DFT results

Cd₃Zn₂Se₂Te₃ (space group Cm, no. 8), indium replacing cadmium (next to 4 Se), 1 in 9 by DFT (r2SCAN) (remark: doubtful) → substitution energy 1.00 eV
Pt₅PdZn₂ (space group Pbam, no. 55), copper replacing zinc, 1 in 8 by DFT (r2SCAN) → substitution energy 0.95 eV
CaPtIn5 (space group P4/mmm), Co substituting for Pt, 1 in 4 by r²SCAN+rVV10 → substitution energy 1.83 eV
ZnTe (space group Pmmn), Cd substituting for Zn (site 1 of 2), 1 in 12 by DFT (PBEsol) → substitution energy 0.13 eV
cubic In₂O₃, rhodium replacing indium (site 1 of 2), 1 in 16 by DFT (r2SCAN) → substitution energy 2.44 eV
Hf4S4SeTe3 (space group P3m1), Br substituting for S (site 2 of 4), 1 in 12 by r²SCAN+D3(BJ) → substitution energy 0.44 eV
Sc2Zr2BiAs (space group I4mm), Pb substituting for Bi, 1 in 5 by PET-OMat-S (machine-learned potential) → substitution energy 0.39 eV
Hf4NbC4 (space group I4/m), Mo substituting for Nb, 1 in 4 by DFT (PBEsol) → substitution energy 0.75 eV
In₅Ga₂P₄As₃ (space group Cm, no. 8), sulfur replacing phosphorus (site 3 of 4), 1 in 12 by SevenNet-l3i5 (machine-learned potential) → substitution energy -0.53 eV
Hf₃Ta₄NbC₈ (space group P2/m, no. 10), zirconium replacing tantalum (site 1 of 3), 1 in 8 by r²SCAN+SOC (remark: doubtful: it includes the strain energy of another functional's geometry) → substitution energy -0.50 eV
La₂Cu₄Ga₃Sn (space group C222, no. 21), zinc replacing gallium (5-fold site), 1 in 9 by N12 (remark: doubtful: it includes the strain energy of another functional's geometry) → substitution energy 0.84 eV
KBrF₄ (space group I4/mcm, no. 140), cesium replacing potassium, 1 in 4 by SevenNet-0+D3(BJ) (machine-learned potential) (remark: doubtful: it relaxed to a cell whose proportions differ from the given one's by over 8%) → substitution energy 0.10 eV
Sn₃Ge₂Si₇ (space group P3m1, no. 156), carbon replacing silicon (site 7 of 7), 1 in 21 by DFT (r2SCAN) → substitution energy 1.10 eV
NbSiSb (space group P4/nmm, no. 129), gallium replacing antimony, 1 in 8 by hybrid DFT (HSE06) (remark: doubtful: it includes the strain energy of another functional's geometry) → substitution energy 0.21 eV
TiPt₇ (space group C2/m, no. 12), magnesium replacing titanium, 1 in 4 by DFT (PBEsol) → substitution energy 1.16 eV
RbMgCl3 (space group Pm-3m), Cu substituting for Mg, 1 in 7 by MACE-MPA-0 (machine-learned potential) → substitution energy 4.45 eV